NbVReMoB4 in Amm2, -0.5% biaxial strain in the (100) plane; r²SCAN; density of states within about 0.4 eV of the Fermi level 0.405 states/eV per atom; energy relative to the unstrained cell 1.020 meV/atom; mean in-plane stress, positive in tension -3.150 GPa
Ru11Si5 in Pm-3m; r²SCAN; density of states within about 0.4 eV of the Fermi level 0.744 states/eV per atom; spin polarisation near the Fermi level -20.30 %; largest spin moment on one atom 1.091 μB